Calculated properties

- rhombohedral Cd3O5Sr2 (space group R3m, No. 160): DFT-r2SCAN computed EP at the smallest direct gap 1.56 eV, computed optical absorption edge minus bandgap 0.12 eV
- rhombohedral N2ZnZr (space group R-3m, No. 166): r²SCAN+D4 computed EP at the smallest direct gap 1.50 eV, computed optical absorption edge minus bandgap 0.10 eV